Task: estimate the DFT (r2SCAN) result for a Zn atom (bonded to 4 O; 3.85 Å from the defect) at an O vacancy (charge +2; the missing O was bonded to 1 In and 2 Zn; nearest metals Zn at 2.6 Å, Zn at 2.7 Å, In at 3.1 Å, Zn at 3.5 Å and Ga at 3.6 Å) in InGaZnO4 quenched into the amorphous state at 270 K ps⁻¹ (remark: not checked against measurements; a learned potential made the glass; includes a lasting rearrangement of the glass; without the cell's charged background, about 0.2 eV higher per unit of positive charge; with the core hole its sign may differ).
Answer: initial-state ΔBE(Zn 1s) vs. the Zn mean in the defect-free film -0.22 eV and Zn 1s binding energy shift in the initial-state approximation, relative to the same atom without the defect 0.00 eV